Q: What does HSE06 on r2SCAN geometries give for a Ga atom (bonded to 4 O; 2.69 Å from the defect) at an O vacancy (charge +2; the missing O was bonded to 2 In, 1 Ga and 1 Zn; nearest metals In at 2.3 Å, Zn at 2.4 Å, In at 2.4 Å, Ga at 2.7 Å and Zn at 3.2 Å) in amorphous InGaZnO4 quenched at 3 K/ps (remark: such values missed their lab check; a learned potential made the glass)?
A: The C_Q (e²qQ/h) of ⁷¹Ga is 34.7 MHz.